Computed values

Q: What does HSE06 give for Si on Ga's site next to a vacancy of Ga in wurtzite GaN (P63mc) (charge 0, spin 1, about C1 symmetry, nucleus: Ga with 4 N at 1.92 to 1.95 Å, 1.92 Å from the atom with the most spin) (remark: the ground state is unsure; the isotropic part lacks core polarization)?
A: The ⁶⁹Ga isotropic hyperfine coupling is -51.6 MHz and the dipolar hyperfine coupling T(⁶⁹Ga) (A∥ = A$_{iso}$ + 2T) is 0.47 MHz.